Crystal & Symmetry & Case & Theory & Remark & Result \\
\hline
AgLaS₂SeSr & Cmcm & mobile electrons & r²SCAN+SOC & - & S (900 K, doping 1e+18 cm⁻³) -657 uV/K; S (900 K, doping 1e+19 cm⁻³) -459 uV/K; S (900 K, doping 1e+20 cm⁻³) -264 uV/K; S (900 K, doping 1e+21 cm⁻³) -91 uV/K \\
GaO₅SbSr & C2/c & mobile electrons & HSE06+SOC & - & S (900 K, doping 1e+18 cm⁻³) -501 uV/K; S (900 K, doping 1e+19 cm⁻³) -305 uV/K; S (900 K, doping 1e+20 cm⁻³) -130 uV/K \\
MgN₂Zn₂ & P3̄m1 & valence-band holes & r²SCAN+SOC & The undoped crystal's own electrons and holes change the coefficient by 10 μV/K or more up to 10¹⁸ per cm³ at 600 K and up to 10¹⁹ at 900 K, and the second set's often at heavier doping and lower temperature too. Those values, of which some even have their sign reversed, hang on the gap, and on giving electrons and holes the same relaxation time. r2SCAN usually makes a gap too narrow. HSE06 gives these bands a gap of 1.45 eV & S (900 K, doping 1e+18 cm⁻³) -46 uV/K; S (900 K, doping 1e+19 cm⁻³) 503 uV/K; S (900 K, doping 1e+20 cm⁻³) 339 uV/K; S (900 K, doping 1e+21 cm⁻³) 161 uV/K \\
Cd₂HgO₃ & R3̄m & mobile electrons & HSE06+SOC & - & S (900 K, doping 1e+18 cm⁻³) -449 uV/K; S (900 K, doping 1e+19 cm⁻³) -256 uV/K; S (900 K, doping 1e+20 cm⁻³) -98 uV/K \\
Cu2ZnSnSe3S & P1 & electrons & HSE06+SOC & - & S (900 K, doping 1e+18 cm⁻³) -393 uV/K; S (900 K, doping 1e+19 cm⁻³) -223 uV/K; S (900 K, doping 1e+20 cm⁻³) -129 uV/K \\
antiferroelectric NaCN & Pmmn & holes & r²SCAN+SOC & - & S (900 K, doping 1e+18 cm⁻³) 822 uV/K; S (900 K, doping 1e+19 cm⁻³) 624 uV/K; S (900 K, doping 1e+20 cm⁻³) 426 uV/K; S (900 K, doping 1e+21 cm⁻³) 232 uV/K \\
BaNb2O3(AsO4)2 & R-3m & holes & r²SCAN+SOC & - & S (900 K, doping 1e+18 cm⁻³) 844 uV/K; S (900 K, doping 1e+19 cm⁻³) 646 uV/K; S (900 K, doping 1e+20 cm⁻³) 448 uV/K; S (900 K, doping 1e+21 cm⁻³) 250 uV/K \\
Bi₂Ca₂O₅ & P2₁/c & mobile electrons & HSE06+SOC & - & S (900 K, doping 1e+18 cm⁻³) -680 uV/K; S (900 K, doping 1e+19 cm⁻³) -481 uV/K; S (900 K, doping 1e+20 cm⁻³) -283 uV/K; S (900 K, doping 1e+21 cm⁻³) -89 uV/K \\
O₄SnTi & I4̄m2 & mobile electrons & HSE06+SOC & - & S (900 K, doping 1e+18 cm⁻³) -696 uV/K; S (900 K, doping 1e+19 cm⁻³) -498 uV/K; S (900 K, doping 1e+20 cm⁻³) -300 uV/K; S (900 K, doping 1e+21 cm⁻³) -109 uV/K \\
Ba3Al2P4 & C2/c & electrons & r²SCAN+SOC & - & S (900 K, doping 1e+18 cm⁻³) -695 uV/K; S (900 K, doping 1e+19 cm⁻³) -499 uV/K; S (900 K, doping 1e+20 cm⁻³) -302 uV/K; S (900 K, doping 1e+21 cm⁻³) -116 uV/K \\
O₅Ta₂ & Pbam & valence-band holes & HSE06+SOC & The holes are so heavy that they may hop rather than move in bands, which the calculation assumes & S (900 K, doping 1e+18 cm⁻³) 827 uV/K; S (900 K, doping 1e+19 cm⁻³) 628 uV/K; S (900 K, doping 1e+20 cm⁻³) 430 uV/K; S (900 K, doping 1e+21 cm⁻³) 232 uV/K \\
INaO₆Sr₂ & P2₁/c & mobile electrons & HSE06+SOC & - & S (900 K, doping 1e+18 cm⁻³) -570 uV/K; S (900 K, doping 1e+19 cm⁻³) -373 uV/K; S (900 K, doping 1e+20 cm⁻³) -186 uV/K; S (900 K, doping 1e+21 cm⁻³) -55 uV/K \\
CdMgS₂ & P3m1 & valence-band holes & HSE06+SOC & - & S (900 K, doping 1e+18 cm⁻³) 740 uV/K; S (900 K, doping 1e+19 cm⁻³) 542 uV/K; S (900 K, doping 1e+20 cm⁻³) 345 uV/K; S (900 K, doping 1e+21 cm⁻³) 161 uV/K \\
N₁₂P₆TeZn₄ & I4̄3m & valence-band holes & r²SCAN+SOC & The holes are so heavy that they may hop rather than move in bands, which the calculation assumes & S (900 K, doping 1e+18 cm⁻³) 839 uV/K; S (900 K, doping 1e+19 cm⁻³) 641 uV/K; S (900 K, doping 1e+20 cm⁻³) 443 uV/K; S (900 K, doping 1e+21 cm⁻³) 244 uV/K \\
pyrite-type O₂Pb & Pa3̄ & mobile electrons & r²SCAN+SOC & The undoped crystal's own electrons and holes change the coefficient by 10 μV/K or more up to 10¹⁹ per cm³ at 300 K, up to 10²⁰ at 600 K and up to 10²⁰ at 900 K, and the second set's often at heavier doping and lower temperature too. Those values, of which some even have their sign reversed, hang on the overlap, and on giving electrons and holes the same relaxation time. r2SCAN can close a real gap. HSE06 gives these bands no gap & S (900 K, doping 1e+18 cm⁻³) -42 uV/K; S (900 K, doping 1e+19 cm⁻³) -43 uV/K; S (900 K, doping 1e+20 cm⁻³) -54 uV/K \\
As₃Be₂Ge₂P & C2 & mobile electrons & r²SCAN+SOC & The undoped crystal's own electrons and holes change the coefficient by 10 μV/K or more up to 10¹⁸ per cm³ at 900 K, and the second set's often at heavier doping and lower temperature too. Those values hang on the gap, and on giving electrons and holes the same relaxation time. r2SCAN usually makes a gap too narrow. HSE06 gives these bands a gap of 1.24 eV & S (900 K, doping 1e+18 cm⁻³) -495 uV/K; S (900 K, doping 1e+19 cm⁻³) -405 uV/K; S (900 K, doping 1e+20 cm⁻³) -226 uV/K; S (900 K, doping 1e+21 cm⁻³) -117 uV/K \\